AlBN2 (P3m1), -2% biaxial strain in the (0001) plane; GW (G₀W₀@PBE); calculated band gap: 5.01 eV
Ti2MoFe (P2/m), uniaxial [001] strain of +1%; EAM (force field); volume: 15.4 Å³/atom